First-principles data

SnBrCl [Pnma] | HSE06 | calculated electronic band gap 3.40 eV
Lu3FeO6 [Amm2] | HSE06 | calculated direct band gap 3.77 eV
Mn3CuSi4 [R3] | r2SCAN | E_form -0.19 eV/atom
Pa2VO6 [C2/c] | r2SCAN | magnetic moment 0.33 μB/atom
Zr3O4S2 [P-3m1] | r2SCAN | incompressibility 42 GPa
LiMnPdGe [F-43m], double counting: fixed, kelvin: 600 | PBEsol+DMFT at 600 K with a fixed double counting, paramagnetic | gap in the paramagnetic DMFT spectral function 0.0 eV | largest persistent on-site moment along one axis in the paramagnetic DMFT solution 3.8 μB | highest DMFT-calculated instantaneous local moment along the quantization axis 3.90 μB
InSiI5 [P21/m] | r2SCAN+rVV10 | mean atomic volume 40.4 Å3/atom
LiC6I [P3m1] | r2SCAN+rVV10 | magnetic moment 0.00 μB/atom
Mg6Ni8Zn8Ge7 [Fm-3m] | r2SCAN | calculated electronic band gap 0.00 eV
Mn5Co3Sb4 [P-42m] | r2SCAN | theoretical density 7.50 g/cm^3 | E_hull (compound itself excluded from the hull) 52 meV/atom | cohesive energy Ec 3.52 eV/atom | DOS at the Fermi level 0.47 per eV per atom
AgPbF6 [P42/m] | r2SCAN | theoretical density 7.14 g/cm^3 | E_hull (compound itself excluded from the hull) 19 meV/atom | cohesive energy Ec 3.13 eV/atom
GaSbO3 [R-3] | r2SCAN+rVV10 | magnetic moment 0.00 μB/atom
AgFe2VO6 [Fdd2] | PBE | calculated direct band gap 1.23 eV
BaCu2TiSe4 [Ama2] | HSEsol | E_form -1.23 eV/atom
Ba2CdBi2 [Ibam] | PBEsol | magnetic moment 0.00 μB/atom
ZnB2C2 [Pnnm] | r2SCAN | E_form 0.14 eV/atom